Within HSE, the (100) surface of Hg2Zn3Se5 in Imm2 (6.2 Å film) is found to have a CBM depth below vacuum of 3.92 eV.

The (100) surface of monoclinic InAl4As3Sb2 in C2 (film thickness 4.7 Å) was studied in HSE, where its CBM depth below vacuum equals 4.65 eV.

The (010) surface of monoclinic TiSi3C4 in Cm (film thickness 7.8 Å) was studied in HSEsol, where its CBM depth below vacuum equals 3.53 eV.

The (001) surface of monoclinic AgGaOS in P21/c (film thickness 11.6 Å) was studied in vdW-DF2, where its CBM depth below vacuum equals 4.71 eV.

Within GGA-PBEsol, the (001) surface of monoclinic InGa2AlO6 in C2/c (film thickness 5.2 Å) is found to have a CBM depth below vacuum of 5.23 eV.

A 2D sheet of rhombohedral HfPt2S6 in R-3 (1-layer-thick film) was studied in optB88-vdW, where its CBM depth below vacuum equals 4.74 eV.

Within r²SCAN, the (110) surface of monoclinic La2Si2O7 in C2/m (film thickness 5.7 Å) is found to have a CBM depth below vacuum of 1.35 eV.

Within r²SCAN, the (010) surface of Ga3Al2P4Sb in Cm (5.9 Å film) is found to have a CBM depth below vacuum of 4.94 eV.

Within optB86b-vdW, a 2D sheet of monoclinic SnGeS3 in P21/c (N = 2 layers) is found to have a CBM depth below vacuum of 3.98 eV.

The (100) surface of orthorhombic Hg2SeTe in Pmn21 (film thickness 6.7 Å) was studied in GGA-PBEsol, where its CBM depth below vacuum equals 4.38 eV.

A slab cut parallel to the (11-20) plane of MgCN2 (approx. thickness 8 Å, Zn instead of the outermost Mg) was studied in EV93, where its CBM depth below vacuum equals 1.96 eV.

A 2D sheet of monoclinic Pt3Se4Te2 in Cm (1-layer-thick film) was studied in DFT-LDA (remark: doubtful), where its CBM depth below vacuum equals 4.21 eV.